Simulation summary

At the r2SCAN+SOC level, AuV in P4/mmm, tetragonal shows a DOS near EF (about ±0.4 eV) of 1.130 states/eV per atom. At the r2SCAN meta-GGA level, BiLaNa2TeS3 in Pm, monoclinic (+1% uniaxial strain along [001], other dimensions held) (remark: without LO-TO splitting) shows a top zone-centre optical mode of 245 cm⁻¹.